{"formula": "HfRhSi", "case": "(100)-oriented slab, thickness ≈ 13 Å, Zr substituted for the outermost Hf", "xc": "DFT (r2SCAN)", "work function Φ [eV]": 2.60}
{"formula": "Sr2Cu", "sg": "I4/mcm", "case": "(101) surface, 10.3 Å film", "xc": "DFT (r2SCAN)", "remark": "doubtful: the cells may differ in a second way, such as a distortion that only some of them made, so their differences needn't come from the stated change", "work function Φ [eV]": 2.53}
{"formula": "B2MoNi", "sg": "P21/m, #11", "xc": "DFT (PBEsol)", "volume per atom [Å³ per atom]": 9.1}
{"formula": "AgCu6", "sg": "Immm, #71", "case": "(110) facet, 10.5 Å thick", "xc": "r2SCAN+SOC", "near-Fermi-level density of states (DOS, window half-width ≈ 0.2 eV) [states/eV per atom]": 0.317}
{"formula": "Ca3Ga4Ni2", "sg": "C2/m, #12", "case": "(010) facet, 8.6 Å thick", "xc": "DFT (PBEsol)", "near-Fermi-level density of states (DOS, window half-width ≈ 0.2 eV) [states/eV per atom]": 0.570}
{"formula": "AlCl6Fr2Na", "sg": "Fm-3m, #225", "case": "(110) facet, 14.6 Å thick", "xc": "sX-LDA", "CBM depth below vacuum [eV]": 2.98}
{"formula": "Mo2Ru5Cu", "sg": "Amm2", "xc": "hybrid DFT (HSE06)", "near-Fermi-level density of states (DOS, window half-width ≈ 0.4 eV) [states/eV per atom]": 0.559}
{"formula": "BiFS", "case": "O incorporated on the S sublattice (O(S)) in a sheet, x_O = 25%", "xc": "MS0", "remark": "doubtful", "ionization potential (IP) [eV]": 7.11}
{"formula": "CsRbTe3", "sg": "Cmc21, #36", "xc": "r2SCAN+SOC", "remark": "doubtful", "direction-averaged hole mass m_h (harmonic mean) [mₑ]": 1.467}
{"formula": "Ti3Cu", "sg": "P4/mmm", "case": "neutral Ti vacancy (next to 12 Ti), 32-atom cell, Cu-rich", "xc": "PET-OMAD-S (machine-learned potential)", "formation enthalpy [eV]": 2.26}
{"formula": "CrTaC2", "sg": "P4/mmm", "case": "(110) surface, 4.3 Å film", "xc": "r2SCAN+SOC", "remark": "doubtful", "work function Φ [eV]": 3.69}
{"formula": "CoSn2", "sg": "I4/mcm, #140", "case": "(100) facet, 9.4 Å thick", "xc": "DFT (PBEsol)", "computed VBM–CBM gap [eV]": 0.00}
{"formula": "Al3Ni3Ru2Si2", "sg": "Amm2, #38", "xc": "DFT (PBEsol)", "bulk modulus [GPa]": 207}
{"formula": "GaIn", "sg": "Cmmm, #65", "xc": "HISS", "computed VBM–CBM gap [eV]": 0.00}
{"formula": "AlFe2Si", "sg": "P4/mmm, #123", "case": "(110) facet, 15.7 Å thick", "xc": "DFT (LDA)", "work function Φ [eV]": 4.93}
{"formula": "AsAu2O8P", "sg": "C2, #5", "xc": "DFT (r2SCAN)", "bulk modulus [GPa]": 31}
{"formula": "lacunar spinel GeSe8V4", "xc": "DFT (PBEsol)", "bulk modulus [GPa]": 70}
{"formula": "Al3AsGa3P5", "sg": "P1, #1", "xc": "PET-OMAD-S (machine-learned potential)", "volume per atom [Å³ per atom]": 20.7}
{"formula": "Ir5Sn7", "sg": "I4mm, #107", "case": "Bi incorporated on the Sn sublattice (Bi(Sn)) (site 1 of 3), 1 out of 21", "xc": "mBEEF", "remark": "doubtful: it includes the strain energy of another functional's geometry", "substitution energy E_sub [eV]": 0.69}
{"formula": "Hf2Rh3Y", "sg": "P4/mmm, #123", "case": "(101) facet, 9.2 Å thick", "xc": "hybrid DFT (HSE06)", "remark": "doubtful: it includes the strain energy of another functional's geometry", "γ_surf [J/m2]": 1.94}
{"formula": "cubic Laves phase Co2Nb", "case": "Mo incorporated on the Nb sublattice (Mo(Nb)), 1 out of 8", "xc": "DFT (r2SCAN)", "near-Fermi-level density of states (DOS, window half-width ≈ 0.4 eV) [states/eV per atom]": 1.461}
{"formula": "GeO8SiZr2", "sg": "I-4m2, #119", "xc": "DFT (r2SCAN)", "E_f [eV atom⁻¹]": -3.14}
{"formula": "N2OZr2", "sg": "C2/m, #12", "case": "(010) facet, 6.4 Å thick", "xc": "DFT (r2SCAN)", "computed direct gap E_g,dir [eV]": 1.573}
{"formula": "D019 WIr3", "sg": "P63/mmc", "case": "(10-11) surface, 9.7 Å film", "xc": "hybrid DFT (HSE06)", "remark": "doubtful", "near-Fermi-level density of states (DOS, window half-width ≈ 0.2 eV) [states/eV per atom]": 0.571}